{"compound": "SiMe3Cl adsorbed on bare WC(0001), ending in W", "system": "coverage 1.14 per nm², intact", "method": "r²SCAN+rVV10", "remark": "at best metastable, as a reacted form is lower in r2SCAN+rVV10", "net Bader charge on the adsorbate [e]": -0.06, "work function change on adsorption [eV]": -1.37}
{"compound": "ZrCl4 on an initially clean (110) surface of GaSb", "system": "coverage 0.63 per nm², intact", "method": "r²SCAN+rVV10", "net Bader charge on the adsorbate [e]": -0.18, "vacuum level shift on adsorption [eV]": 0.22}
{"compound": "Co(iPr-dad)2 adsorbed on Si-terminated CoSi2(111) precovered with 4.0 CH3 per nm²", "system": "1.49 nm² cell, iPr-dad: 1,4-diisopropyl-1,4-diazabutadiene", "method": "rev-vdW-DF2", "net Bader charge on the adsorbate [e]": 0.21, "work function change on adsorption [eV]": -0.90, "highest harmonic wavenumber of the adsorbate [cm-1]": 3104}
{"compound": "MoF6 on an initially clean (110) surface of InP", "system": "coverage 0.68 per nm², intact", "method": "r²SCAN+rVV10", "net Bader charge on the adsorbate [e]": -0.67, "vacuum level shift on adsorption [eV]": 0.44}